Calculations on a Zr atom occupying a C lattice site (Zr<sub>C</sub>) in 3C-SiC (chemical potentials referenced to the elemental phases) with HSE06 (remark: a hybrid suits this metal reservoir poorly; not checked against measurements) yield a formation energy with Fermi level at valence band top (charge 0) of 8.98 eV.
With r2SCAN with HSE06 band edges, we obtain for a vanadium atom occupying a Si lattice site in low quartz (SiO<sub>2</sub>) (at the chemical-potential limit giving the lowest formation energy, Δμ(V) = -4.04 eV, Δμ(Si) = -5.2 eV (elemental references)) (remark: not checked against measurements) a formation energy with Fermi level at valence band top (charge +1) of -2.34 eV, a formation energy with Fermi level at valence band top (charge 0) of 1.00 eV, a formation energy with Fermi level at valence band top (charge -1) of 6.18 eV and a formation energy with Fermi level in mid gap of 1.00 eV.
With r2SCAN with HSE06 band edges, we obtain for substitutional H (H<sub>Ge</sub>) in Ge (at the chemical-potential limit giving the lowest formation energy, Δμ(H) = -0.71 eV, Δμ(Ge) = 0 eV (elemental references)) (remark: an unsure finite-size correction; not checked against measurements) a formation energy with Fermi level at valence band top (charge -1) of 3.49 eV, a formation energy with Fermi level at valence band top (charge -2) of 3.92 eV and a formation energy with Fermi level at valence band top (charge -3) of 4.58 eV.
With r2SCAN with HSE06 band edges, we obtain for a W interstitial (W<sub>i</sub>) in c-BN (growth conditions chosen to minimise the dopant's formation energy, W chemical potential 0 eV referenced to the element) (remark: a lower state may be missing; not converged with the cell's size; not checked against measurements) a formation energy with Fermi level at valence band top (charge +1) of 16.93 eV, a formation energy with Fermi level at valence band top (charge 0) of 19.52 eV, a formation energy with Fermi level at valence band top (charge -1) of 25.25 eV, a formation energy with Fermi level at valence band top (charge -2) of 30.64 eV and a formation energy with Fermi level in mid gap of 19.52 eV.
Calculations on a N interstitial (N<sub>i</sub>) in MgO (chemical potentials referenced to the elemental phases) with HSE06 (remark: a lower state may be missing; the guest may have taken a host atom's site; not checked against measurements) yield a formation energy with Fermi level at valence band top (charge -3) of 23.03 eV.
With HSE06, we obtain for a W interstitial (W<sub>i</sub>) in bixbyite Y<sub>2</sub>O<sub>3</sub> (chemical potentials referenced to the elemental phases) (remark: a lower state may be missing; an unsure finite-size correction; a hybrid suits this metal reservoir poorly; not checked against measurements) a formation energy with Fermi level at valence band top (charge +6) of -9.56 eV.
With r2SCAN with HSE06 band edges, we obtain for interstitial N in CaF2 in Fm-3m (in the growth that favours it most, with chemical potentials relative to the elements of -1.03 eV for N) (remark: a lower state may be missing; the guest may have taken a host atom's site; an unsure finite-size correction; not checked against measurements) a formation energy with Fermi level at valence band top (charge -3) of 27.00 eV.
Calculations on a P atom occupying a Se lattice site (P<sub>Se</sub>) in orthorhombic GeSe (at the chemical-potential limit giving the lowest formation energy, Δμ(P) = -0.06 eV, Δμ(Se) = -0.45 eV (elemental references)) with r2SCAN+rVV10 with HSE06 band edges (remark: not checked against measurements) yield a formation energy with Fermi level at valence band top (charge +1) of 1.35 eV, a formation energy with Fermi level at valence band top (charge -1) of 1.13 eV and a formation energy with Fermi level in mid gap of 0.45 eV.
With r2SCAN with HSE06 band edges + a hydrogenic model with r2SCAN's band mass, we obtain for an Ag interstitial (Ag<sub>i</sub>) in Si (growth conditions chosen to minimise the dopant's formation energy, Ag chemical potential 0 eV referenced to the element) (remark: a lower state may be missing; not checked against measurements) a formation energy with Fermi level at valence band top (charge 0) of 2.97 eV.
Calculations on Cr on Hf's site in HfZrO4 in Cmmm (in the growth that favours it most, with chemical potentials relative to the elements of -4.49 eV for Cr and -9.21 eV for Hf) with r2SCAN with HSE06 band edges (remark: the host itself is unstable; the chemical potentials are unsure; not checked against measurements) yield a formation energy with Fermi level at valence band top (charge +2) of -0.72 eV, a formation energy with Fermi level at valence band top (charge +1) of 0.05 eV, a formation energy with Fermi level at valence band top (charge 0) of 1.18 eV, a formation energy with Fermi level at valence band top (charge -1) of 2.81 eV, a formation energy with Fermi level at valence band top (charge -2) of 7.37 eV and a formation energy with Fermi level at valence band top (charge -3) of 12.47 eV.
Calculations on an Al atom occupying a Zr lattice site (Al<sub>Zr</sub>) in polar orthorhombic ZrO<sub>2</sub> (at the chemical-potential limit giving the lowest formation energy, Δμ(Al) = -6.62 eV, Δμ(Zr) = -8.99 eV (elemental references)) with r2SCAN with HSE06 band edges (remark: not checked against measurements) yield a formation energy with Fermi level at valence band top (charge +1) of 1.40 eV, a formation energy with Fermi level at valence band top (charge 0) of 2.71 eV, a formation energy with Fermi level at valence band top (charge -1) of 3.84 eV and a formation energy with Fermi level in mid gap of 1.09 eV.
With r2SCAN+rVV10 with HSE06 band edges, we obtain for interstitial Cl in alpha-SnO in P4/nmm (in the growth that favours it most, with chemical potentials relative to the elements of -1.82 eV for Cl) (remark: an unsure finite-size correction; a lower state may be missing; not converged with the cell's size; not checked against measurements) a formation energy with Fermi level at valence band top (charge +1) of 1.84 eV and a formation energy with Fermi level in mid gap of 1.98 eV.
Calculations on a Gd atom occupying a Ga lattice site (Gd<sub>Ga</sub>) in GaN (at the chemical-potential limit giving the lowest formation energy, Δμ(Gd) = -2.62 eV, Δμ(Ga) = -0.27 eV (elemental references)) with r2SCAN with HSE06 band edges (remark: not converged with the cell's size; the guest's 4f shell is frozen; not checked against measurements) yield a formation energy with Fermi level at valence band top (charge 0) of 1.80 eV and a formation energy with Fermi level in mid gap of 1.80 eV.
With r2SCAN+rVV10 with HSE06 band edges, we obtain for a Mo interstitial (Mo<sub>i</sub>) in InP (growth conditions chosen to minimise the dopant's formation energy, Mo chemical potential -0.74 eV referenced to the element) (remark: a lower state may be missing; an unsure finite-size correction; not checked against measurements) a formation energy with Fermi level at valence band top (charge +4) of 2.90 eV and a formation energy with Fermi level at valence band top (charge +3) of 2.52 eV.
With r2SCAN with HSE06 band edges, we obtain for a B atom occupying a Si lattice site (B<sub>Si</sub>) in ordered Ge<sub>0.25</sub>Si<sub>0.75</sub> in No. 115 (ordered alloy, Wyckoff position 1c coordinated by 4 Si atoms at 2.36 Å on average, in the growth limit that minimizes the defect formation energy, with B and Si chemical potentials of -0.06 and 0 eV referenced to the pure elements) (remark: not checked against measurements) a formation energy with Fermi level at valence band top (charge -1) of 1.20 eV and a formation energy with Fermi level in mid gap of 0.73 eV.
With r2SCAN with HSE06 band edges, we obtain for a F atom occupying an O lattice site (F<sub>O</sub>) in rhombohedral BaTiO<sub>3</sub> (at the chemical-potential limit giving the lowest formation energy, Δμ(F) = -5.43 eV, Δμ(O) = -4.86 eV (elemental references)) (remark: not checked against measurements) a formation energy with Fermi level at valence band top (charge +1) of -3.49 eV, a formation energy with Fermi level at valence band top (charge 0) of 0.04 eV and a formation energy with Fermi level in mid gap of -1.51 eV.
With r2SCAN+rVV10 with HSE06 band edges, we obtain for a W atom occupying a Sb lattice site (W<sub>Sb</sub>) in rhombohedral Sb<sub>2</sub>Te<sub>3</sub> in No. 166 (at the chemical-potential limit giving the lowest formation energy, Δμ(W) = 0 eV, Δμ(Sb) = -0.08 eV (elemental references)) (remark: an unsure finite-size correction; not checked against measurements) a formation energy with Fermi level at valence band top (charge +3) of 1.51 eV, a formation energy with Fermi level at valence band top (charge +2) of 1.46 eV, a formation energy with Fermi level at valence band top (charge +1) of 1.40 eV, a formation energy with Fermi level at valence band top (charge 0) of 1.39 eV and a formation energy with Fermi level in mid gap of 1.39 eV.
Calculations on an As atom occupying an O lattice site (As<sub>O</sub>) in rutile TiO<sub>2</sub> (at the chemical-potential limit giving the lowest formation energy, Δμ(As) = 0 eV, Δμ(O) = -3.71 eV (elemental references)) with r2SCAN with HSE06 band edges (remark: not checked against measurements) yield a formation energy with Fermi level at valence band top (charge +1) of 1.17 eV, a formation energy with Fermi level at valence band top (charge 0) of 4.24 eV and a formation energy with Fermi level at valence band top (charge -1) of 6.71 eV.
With r2SCAN with HSE06 band edges, we obtain for an Ar interstitial (Ar<sub>i</sub>) in m-HfO<sub>2</sub> (growth conditions chosen to minimise the dopant's formation energy, Ar chemical potential 0 eV referenced to the element) (remark: a lower state may be missing; not checked against measurements) a formation energy with Fermi level at valence band top (charge +2) of 3.78 eV, a formation energy with Fermi level at valence band top (charge +1) of 5.50 eV, a formation energy with Fermi level at valence band top (charge 0) of 6.80 eV, a formation energy with Fermi level at valence band top (charge -1) of 12.09 eV and a formation energy with Fermi level in mid gap of 6.80 eV.
With HSE06, we obtain for an Ir atom occupying a Zr lattice site (Ir<sub>Zr</sub>) in zircon-type ZrSiO<sub>4</sub> (chemical potentials referenced to the elemental phases) (remark: a hybrid suits this metal reservoir poorly; not checked against measurements) a formation energy with Fermi level at valence band top (charge -2) of 19.81 eV and a formation energy with Fermi level at valence band top (charge -3) of 25.05 eV.
Calculations on a Hf atom occupying a Ga lattice site (Hf<sub>Ga</sub>) in α-Ga<sub>2</sub>O<sub>3</sub> (at the chemical-potential limit giving the lowest formation energy, Δμ(Hf) = -4.74 eV, Δμ(Ga) = -0.17 eV (elemental references)) with r2SCAN with HSE06 band edges + a hydrogenic model with r2SCAN's band mass (remark: not checked against measurements) yield a formation energy with Fermi level at valence band top (charge 0) of 2.05 eV.
Calculations on a Na atom occupying an Al lattice site (Na<sub>Al</sub>) in ordered Sc<sub>0.125</sub>Al<sub>0.875</sub>N in No. 8 (ordered alloy, Wyckoff position 2a, neighbors: 4 N, mean distance 1.91 Å, optimal growth conditions for incorporation on this site, element-referenced chemical potentials Na: 0 eV, Al: -2.23 eV) with r2SCAN with HSE06 band edges (remark: a lower state may be missing; the host itself is unstable; the chemical potentials are unsure; not converged with the cell's size; not checked against measurements) yield a formation energy with Fermi level at valence band top (charge -2) of 8.13 eV and a formation energy with Fermi level in mid gap of 2.78 eV.
Calculations on interstitial Na in C in Fd-3m (in the growth that favours it most, with chemical potentials relative to the elements of 0 eV for Na) with r2SCAN with HSE06 band edges (remark: a lower state may be missing; not checked against measurements) yield a formation energy with Fermi level at valence band top (charge +1) of 14.68 eV, a formation energy with Fermi level at valence band top (charge 0) of 18.49 eV and a formation energy with Fermi level in mid gap of 17.33 eV.
With r2SCAN with HSE06 band edges, we obtain for Hf on In's site in ZnInGaO4 in R3m (in the growth that favours it most, with chemical potentials relative to the elements of -5.26 eV for Hf and -0.02 eV for In) (remark: not checked against measurements) a formation energy with Fermi level at valence band top (charge +1) of -2.33 eV and a formation energy with Fermi level in mid gap of -0.81 eV.